DFT results

compound & system & functional & remark & quadrupole coupling C_Q of ⁷¹Ga [MHz] \\
\hline
amorphous In-Ga-O with In:Ga = 2:1 & Ga atom (bonded to 5 O; 3.34 Å from the defect) at interstitial H (charge -1; as H on metal; nearest metals In at 1.9 Å, In at 1.9 Å, Ga at 2.6 Å, In at 3.2 Å and Ga at 3.3 Å) & LAK on r2SCAN geometries & such values missed their lab check; a learned potential made the glass; usually not the lowest form at this charge; includes a lasting rearrangement of the glass & -23.6 \\